At the r²SCAN-D4/SMD//B3LYP-D4 level, the reaction of HF with SiF3–OSi(OSiH3)3 (model compound for SiO2) that cleaves the Si–O linkage in aqueous solution (microsolvated by 3 extra waters, 1 mol/L etchant, associative route) (remark: this method missed its lab check; the change with temperature is unreliable) shows a log10 of the Eyring rate per bond in s⁻¹ (80 °C, 1 mol/L of etchant) of 7.5.
At the r²SCAN-D4/SMD//B3LYP-D4 level, Si–O scission (cluster: Si(CH3)3-OSiH3, model for: low-k SiCOH, etchant: aq. F⁻) (microsolvated by 3 extra waters, 1 mol/L etchant, associative route) (remark: this method missed its lab check; the change with temperature is unreliable) shows a log10 of the Eyring rate per bond in s⁻¹ (80 °C, 1 mol/L of etchant) of -1.8.
At the LC-ωPBE-D3(BJ)/SMD//B3LYP-D4 level, the Sn-O bond-breaking reaction in aqueous etching of Sn silicate by the F⁻ ion (cluster model Sn(OH)3-OSi(OH)3) (3 additional explicit water molecules, 1 M etchant, pathway in which the metal first binds the incoming group) (remark: this method missed its lab check; the change with temperature is unreliable; the metal has fewer neighbors than in many solids, so may react far more easily than its film; the metal may hold too few waters; ωB97M-V's barriers on metals are below measured ones; forms with a further bridge, which can be much lower, were left out) shows a log10 of the Eyring rate per bond in s⁻¹ (80 °C, 1 mol/L of etchant) of 7.7.
At the LC-ωPBE-D3(BJ)/SMD//B3LYP-D4 level, the reaction of HF with Si(OH)3–OSiH3 (model compound for SiO2) that cleaves the Si–O linkage in aqueous solution (microsolvated by 3 extra waters, 1 mol/L etchant, associative route) (remark: this method missed its lab check; the change with temperature is unreliable) shows a log10 of the Eyring rate per bond in s⁻¹ (80 °C, 1 mol/L of etchant) of 2.5.
According to r²SCAN-D4/SMD//B3LYP-D4, the aqueous oxidation of the Si-Si bond of SiH3-SiH3 (a cluster model of silicon) by peracetic acid (3 further explicit waters, etchant at 1 mol/L, one-step oxidation) (remark: this method missed its lab check; the change with temperature is unreliable) has a log10 of the Eyring rate per bond in s⁻¹ (80 °C, 1 mol/L of etchant) of 0.3.
According to LC-ωPBE-D3(BJ)/SMD//B3LYP-D4, the aqueous cleavage of the In-O bond of [In(OH)3-OSi(OH)3]⁻ (a cluster model of a silicate of In) by H2O2 (keeping its O-O bond) (3 additional explicit water molecules, 1 M etchant, pathway in which the metal first binds the incoming group) (remark: this method missed its lab check; the change with temperature is unreliable; the metal has fewer neighbors than in many solids, so may react far more easily than its film; the metal may hold too few waters; ωB97M-V's barriers on metals are below measured ones; forms with a further bridge, which can be much lower, were left out) has a log10 of the Eyring rate per bond in s⁻¹ (80 °C, 1 mol/L of etchant) of 6.0.
According to ωB97M-V/C-PCM//B3LYP-D4, the aqueous cleavage of the Si-B bond of Si(OH)3-BH3⁻ (a cluster model of boron-doped silicon) by HF2⁻ (3 more waters included explicitly, 1 mol dm⁻³ etchant, proceeds directly with no adduct) (remark: this method missed its lab check; the change with temperature is unreliable; continuum solvation is poor at so high a charge) has a log10 of the Eyring rate per bond in s⁻¹ (80 °C, 1 mol/L of etchant) of -5.6.
At the PBE0-D3(BJ)/SMD//B3LYP-D4 level, Si-O cleavage by aqueous HF/CH3COOH in a SiF3-OSiH3 cluster representing SiO2 (extra explicit H2O: 3, etchant: 1 mol/L, preassociated, mechanism: associative) (remark: this method missed its lab check; the change with temperature is unreliable) shows a log10 of the Eyring rate per bond in s⁻¹ (80 °C, 1 mol/L of preassociated etchant) of 6.7.
According to ωB97M-V/C-PCM//B3LYP-D4, the F⁻-assisted reaction SiH2(GeH3)-GeH3 + H2O (aq, Si-Ge cleavage, SiGe cluster model) (3 more waters included explicitly, 1 mol dm⁻³ etchant, proceeds directly with no adduct) (remark: this method missed its lab check; the change with temperature is unreliable; ωB97M-V's barriers for Ge and SiGe are far above those from measured etch rates) has a log10 of the Eyring rate per bond in s⁻¹ (80 °C, 1 mol/L of etchant) of -0.6.
At the LC-ωPBE-D3(BJ)/SMD//B3LYP-D4 level, the H3PO4-induced splitting of the Si–N bond in a water-solvated silicon nitride cluster (SiF3-N(SiH3)2) (microsolvated by 3 extra waters, 1 mol/L etchant, associative route) (remark: this method missed its lab check; the change with temperature is unreliable; ωB97M-V's Si-N barriers are far below those from measured etch rates) shows a log10 of the Eyring rate per bond in s⁻¹ (80 °C, 1 mol/L of etchant) of 5.7 and a log10 of the Eyring rate per bond in s⁻¹ (160 °C, 1 mol/L of etchant) of 5.0.
At the PBE0-D3(BJ)/SMD//B3LYP-D4 level, the aqueous cleavage of the Ta-O bond of TaO(OH)2-OTaO(OH)2 (a cluster model of Ta2O5) by HF2⁻ (3 further explicit waters, etchant at 1 mol/L, a path on which the metal first binds the new group) (remark: this method missed its lab check; the change with temperature is unreliable; rough, as its top isn't a saddle; the metal has fewer neighbors than in many solids, so may react far more easily than its film; the metal may hold too few waters; ωB97M-V's barriers on metals are below measured ones; forms with a further bridge, which can be much lower, were left out) shows a log10 of the Eyring rate per bond in s⁻¹ (80 °C, 1 mol/L of etchant) of 2.7.
According to r²SCAN-D4/SMD//B3LYP-D4, the silicon nitride wet-etch step in which aqueous H3O⁺ breaks the Si-N bond of the model cluster Si(NH2)2F-NHSiH3 by acid hydrolysis (1 further explicit water, etchant at 1 mol/L, associative path) (remark: this method missed its lab check; the change with temperature is unreliable; probably overstates the barrier, as another protonated group would leave first; with so few waters the separated reactants lie too high, so the etchant seems too reactive; ωB97M-V's Si-N barriers are far below those from measured etch rates) has a log10 of the Eyring rate per bond in s⁻¹ (80 °C, 1 mol/L of etchant) of 2.8 and a log10 of the Eyring rate per bond in s⁻¹ (160 °C, 1 mol/L of etchant) of 4.4.